First-principles data

gas-phase dissociative electron attachment e⁻ + Hf(NMe2)(OH)2 → Hf(NMe2)(OH) + OH⁻
functional: B2GP-PLYP-D3(BJ)//ωB97X-D3(BJ)
remark: not checked against measurements
thermodynamic threshold (T = 0 K): 3.74 eV

gas-phase negative ion formation via e⁻ + CF$_3$CH$_2$CF$_3$ → CF$_3$CHCF$_3$⁻ + H, parent molecule: 1,1,1,3,3,3-hexafluoropropane
functional: ωB97M-V//ωB97X-D3(BJ)
remark: not checked against measurements
thermodynamic threshold (T = 0 K): 1.84 eV

the gas-phase dissociative ionization e⁻ + MgMe(OH) → Mg(OH) + CH3⁺ + 2 e⁻
functional: r2SCAN-D4//ωB97X-D3(BJ)
remark: not checked against measurements
thermodynamic threshold (T = 0 K): 12.60 eV

gas-phase dissociative electron attachment e⁻ + SiHMe(OEt)2 → SiH(OEt)2⁻ + CH3
functional: r2SCAN-D4//ωB97X-D3(BJ)
remark: not checked against measurements
thermodynamic threshold (T = 0 K): 2.58 eV

gas-phase dissociative ionization e⁻ + Sn(allyl)2 → Sn(allyl)⁺ + allyl + 2 e⁻
functional: B2GP-PLYP-D3(BJ)//ωB97X-D3(BJ)
remark: not checked against measurements
thermodynamic threshold (T = 0 K): 8.17 eV

gas-phase dissociative electron attachment e⁻ + Mo(tBu)F5 → Mo(tBu)F4⁻ + F
functional: ωB97M-V//ωB97X-D3(BJ)
remark: not checked against measurements
thermodynamic threshold (T = 0 K): 0.42 eV

electron-induced heterolytic cleavage MoBr(CO)₂ → Mo(CO)₂⁺ + Br⁻ in the gas phase
functional: PBE0-D3(BJ)//ωB97X-D3(BJ)
remark: not checked against measurements; a ground state's spin is unsure
thermodynamic threshold (T = 0 K): 7.56 eV

gas-phase dissociative ionization e⁻ + RhCp(CO)(CNMe) → RhCp(CNMe) + CO⁺ + 2 e⁻, CNMe: methyl isocyanide
functional: ωB97M-V//ωB97X-D3(BJ)
remark: not checked against measurements; a ground state's spin is unsure
thermodynamic threshold (T = 0 K): 16.43 eV

gas-phase dissociative ionization e⁻ + Ge(OH)(OtBu) → Ge(OH) + OtBu⁺ (rearranged) + 2 e⁻
functional: PBE0-D3(BJ)//ωB97X-D3(BJ)
remark: not checked against measurements
thermodynamic threshold (T = 0 K): 9.78 eV

gas-phase dissociative ionization e⁻ + Ni(CO)2(NCMe) → Ni(CO)2 + MeCN⁺ + 2 e⁻, NCMe: acetonitrile
functional: r2SCAN-D4//ωB97X-D3(BJ)
remark: not checked against measurements
thermodynamic threshold (T = 0 K): 12.92 eV

dissociative electron attachment to gas-phase CFCl$_3$ yielding F⁻ and CCl$_3$
functional: r2SCAN-D4//ωB97X-D3(BJ)
remark: not checked against measurements
thermodynamic threshold (T = 0 K): 1.06 eV

gas-phase reaction e + ZrF$_4$(NH$_3$) → NH$_3$⁺ + ZrF$_4$ + 2e
functional: B2GP-PLYP-D3(BJ)//ωB97X-D3(BJ)
remark: not checked against measurements
thermodynamic threshold (T = 0 K): 11.04 eV